DFT results

Task: estimate the r²SCAN ΔSCF on r²SCAN+rVV10 geometries result for a surface Ga atom (bonded to 4 O, and to N of the adsorbate; 1.0 Å below the adsorbate-free surface's top heavy atom) beside intact adsorbed SiH3(NMe2) on am-InGaZnO$_{4}$ with a surface OH concentration of 6.9 per nm² (coverage 0.86 per nm²) (remark: its lab check passed, but had no case like this; one small patch, and a learned potential made the glass; the surface is metastable, as it has a lower form; partly dissociated, with a bond stretched by over 18%; its calibration, in a metal, may not carry over).
Answer: Ga 2p3/2 BE (vs. E$_{vac}$ of the adsorbate-free surface, one-point calibration to experiment) 1121.92 eV